Simulation summary

Task: estimate the DFT-HSE06 result for a Cd_In center in B2 RhIn (1 in every 16 substituted).
Answer: density of states within about 0.4 eV of the Fermi energy 0.339 states/eV per atom

Q: What does HSE12 give for a Zn_Rh center (12-fold site) in Rh-Al compound Rh2Al5 (P6_3/mmc, No. 194) (1 in every 8 substituted)?
A: The density of states within about 0.4 eV of the Fermi energy is 0.196 states/eV per atom.

Task: estimate the rev-vdW-DF2 result for a neutral V_Ag center in Ca-Ag-In compound Ca2AgIn8 (P4/mmm, No. 123) (supercell size: 44 atoms).
Answer: density of states within about 0.4 eV of the Fermi energy 0.461 states/eV per atom

Task: estimate the DFT-PBEsol result for a Co_Ni center (site 2 of 2) in La438 (I4/mmm, No. 139) (1 in every 6 substituted).
Answer: density of states within about 0.4 eV of the Fermi energy 0.369 states/eV per atom, spin polarization around the Fermi energy -40.80 %, total magnetic moment per cell 2.637 μ_B and largest atomic spin magnetic moment 0.901 μ_B

Task: estimate the AM05 result for Ti5CuSb2 (I4/mcm).
Answer: density of states within about 0.4 eV of the Fermi energy 1.183 states/eV per atom

Q: What does DFT-HSE06 give for CoVS3 (cobalt vanadium sulfide) (P2_1/m, No. 11)?
A: The density of states within about 0.4 eV of the Fermi energy is 0.233 states/eV per atom.

Q: What does DFT-r2SCAN give for an Ag_Cu center in Nb5Cu4Si4 (niobium copper silicide) (I4/m, No. 87) (1 in every 12 substituted)?
A: The density of states within about 0.4 eV of the Fermi energy is 0.320 states/eV per atom.

Task: estimate the SG4 result for the Ba-Ag-Cu compound Ba2AgCu (R3m, No. 160).
Answer: density of states within about 0.4 eV of the Fermi energy 0.766 states/eV per atom

Q: What does DFT-HSE06 give for Au substituting for Ir in D019 WIr3 (P63/mmc) (1 in 18)?
A: The density of states within about 0.4 eV of the Fermi energy is 0.451 states/eV per atom.

Q: What does DFT-PBEsol give for the W-Fe-Ga compound W3Fe4Ga (Pmmm, No. 47) (remark: doubtful)?
A: The density of states within about 0.4 eV of the Fermi energy is 0.847 states/eV per atom, the spin polarization around the Fermi energy is 37.21 %, the G_Hill is 84.99 GPa, the Hill-averaged Young's modulus is 229.3 GPa, the highest Γ-point phonon frequency of the simulation cell is 277.1 cm^-1 and the largest atomic spin magnetic moment is 1.799 μ_B.

Task: estimate the mBEEF result for a neutral Ta_i center in Ta2AlC (tantalum aluminum carbide) (R3m, No. 160) (supercell size: 28 atoms).
Answer: density of states within about 0.4 eV of the Fermi energy 0.353 states/eV per atom

Q: What does vdW-DF3-opt2 give for a neutral Hf_Sc center in Sc-Hf-Zn compound Sc2HfZn6 (P6/mmm, No. 191) (supercell size: 27 atoms)?
A: The density of states within about 0.4 eV of the Fermi energy is 0.674 states/eV per atom.

Q: What does DFT (LDA) give for a neutral H_i center in ordered Zr0.75Ti0.25N (Cmmm, No. 65) (supercell size: 32 atoms)?
A: The density of states within about 0.4 eV of the Fermi energy is 0.356 states/eV per atom.

Task: estimate the optB88-vdW result for Hf4AlGaS (hafnium aluminum gallium sulfide) (P-1, No. 2).
Answer: density of states within about 0.4 eV of the Fermi energy 0.627 states/eV per atom

Q: What does DFT-r2SCAN give for a neutral V_Sc center (15-fold site) in Sc3PdO (scandium palladium oxide) (Cmcm, No. 63) (supercell size: 30 atoms)?
A: The density of states within about 0.4 eV of the Fermi energy is 0.746 states/eV per atom.

Q: What does vdW-DF3-opt1 give for Nb substituting for Cu in TiCu2Al (Fm-3m) (1 in 16)?
A: The density of states within about 0.4 eV of the Fermi energy is 0.505 states/eV per atom.